Computed values

## La2Pb2SO3Cl2 (Pm)
HSE06 results
volume: 24.3 Å³ per atom

## orthorhombic W₂Ti (Cmmm, No. 65)
PBEsol results
density of states within about 0.2 eV of the Fermi level: 1.075 states/eV per atom
Drude plasma energy (mean over directions): 6.761 eV
resistivity times mean free path, ρλ (mean over directions): 5.898 10⁻¹⁶ Ω m²

## rhombohedral W₂NiAl₃ (R3̄m, No. 166)
PET-OMat-S (machine-learned potential) results
remark: without LO-TO splitting
highest zone-center phonon: 570 cm⁻¹

## Cu2HgSnSTe3 (Cm)
r2SCAN results
shortest distance from Te to its first shell of neighbours: 2.580 Å
longest distance from Te to its first shell of neighbours: 2.839 Å

## tetragonal VIr
PET-OMat-S (machine-learned potential) results
formation energy: -0.50 eV per atom

## orthorhombic NbVN₂ (Imm2, No. 44), +1.2% strain applied along the [001] axis
PBEsol results
volume: 9.6 Å³ per atom

## orthorhombic TaNb₂ (Cmmm, No. 65)
LDA (VWN) results
density of states within about 0.2 eV of the Fermi level: 1.490 states/eV per atom

## trigonal Zn₃STe₂ (P3̄m1, No. 164)
r2SCAN results
volume: 21.0 Å³ per atom

## orthorhombic Ta₂TiMoSi₄ (Pmm2, No. 25)
PBEsol results
bulk modulus: 185 GPa

## hexagonal Mg₃Y₃IrSi₂ (P6̄2m, No. 189)
PBEsol results
volume: 20.7 Å³ per atom

## orthorhombic ZrVNb₂N₄ (Pmm2, No. 25)
MACE-MPA-0 (machine-learned potential) results
remark: without LO-TO splitting
highest zone-center phonon: 627 cm⁻¹

## hexagonal ScPo (P6₃/mmc, No. 194)
HSE06 results
remark: doubtful
mean Fermi velocity: 4.191 10⁵ m/s

## tetragonal GaAl₄As₂P₃ (I4̄m2, No. 119)
r2SCAN results
volume: 21.4 Å³ per atom

## monoclinic SnI₂ (C2/m, No. 12)
RS-DDH+SOC results
calculated band gap: 2.06 eV
measured: band gap 2.4 eV

## cubic Ba₂AlTaO₆ (Fm3̄m, No. 225)
LMBJ results
electron effective mass: 1.09 electron masses

## orthorhombic ordered Hg₀.₅Zn₀.₅S (Pmc2₁, No. 26)
r2SCAN results
electron effective mass: 0.12 electron masses

## tetragonal Ti₂TaNbN₄ (I4/mmm, No. 139)
BLYP results
calculated band gap: 0.00 eV

## tetragonal TiAuGa₂ (P4/mmm, No. 123)
HSE06 results
elastic Debye temperature: 298.6 K

## tetragonal In₄Ge₂TeS (I4̄, No. 82)
r2SCAN+rVV10 results
energy of mixing from In2GeTe and In2GeS in the I-42d structure: 16.55 meV/atom

## tetragonal MgAg₂SiS₄ (I4̄2m, No. 121)
vdW-DF3-opt1 results
electron effective mass: 0.22 electron masses

## hexagonal La₂CuAgGe₂ (P6̄m2, No. 187)
PBEsol results
remark: without LO-TO splitting
highest zone-center phonon: 216 cm⁻¹

## monoclinic Pb₂Mg₂SeSTe₂ (Pm, No. 6)
HSE06 results
mean distance from the Mg site to its 6 nearest neighbours: 2.882 Å

## PbMnF6 (R-3m)
HSE06 results
magnetic moment: 0.38 μB per atom

## tetragonal LaYSb₂B₂N₂ (P4mm, No. 99)
HSE06 results
calculated band gap: 0.00 eV

## orthorhombic BaMnNiSbAs (C222₁, No. 20)
HSE06 results
density of states within about 0.4 eV of the Fermi level: 0.206 states/eV per atom
spin polarisation near the Fermi level: 82.45 %
largest spin moment on one atom: 4.274 μB

## monoclinic TiW₂NbC₂ (Pm, No. 6), with the lattice vectors of TiTa₂NbC₂
LDA results
calculated band gap: 0.00 eV

## rhombohedral TiZr₅C₃ (R3, No. 146), with the lattice vectors of TiTa₅C₃
PBEsol results
resistivity from phonons at 300 K (in the basal plane): 47.15 μΩ cm
resistivity from phonons at 300 K (along c): 44.86 μΩ cm
electron-phonon coupling constant λ: 0.399
electrons' mean free path at 300 K: 3.325 nm

## orthorhombic Zr₂Al₃Ge (Pmm2, No. 25)
MACE-MPA-0 (machine-learned potential) results
volume: 17.8 Å³ per atom

## LiIn2SbTe2 (I-4m2), +1.5% biaxial strain in the (110) plane
GLLB-SC results
calculated smallest direct gap: 0.884 eV

## Ta2Nb3VC6 (P3m1)
MACE-MPA-0 (machine-learned potential) results
elastic constant C44: 219.7 GPa
Poisson's ratio (Hill average): 0.261
longitudinal speed of sound in a polycrystal: 7.795 km/s
transverse speed of sound in a polycrystal: 4.436 km/s
elastic Debye temperature: 660.7 K

## NaAg3HfS4 (P-43m)
MS2 results
volume: 25.0 Å³ per atom

## tetragonal WNbSi₂ (P4mm, No. 99)
PBEsol results
formation energy: -0.39 eV per atom